Calculated properties

Compound	Case	Theory	Remark	Shortest bond length N-Si [Å]	Longest bond length N-Si [Å]	Bond length N-Si (to the adsorbate) [Å]
adsorbate-free β-Si3N4(0001)	surface N atom (bonded to 2 Si, and to Si of the adsorbate; 0.2 Å below the adsorbate-free surface's top heavy atom) beside reacted SiH3(NiPr2) (split into C6H14NSi (on N and Si), H (on Si) and 2 × H (on N)), at a coverage of 0.67/nm²	r2SCAN+rVV10	the surface is metastable, as it has a lower form; other products may be lower	1.74	1.75	1.78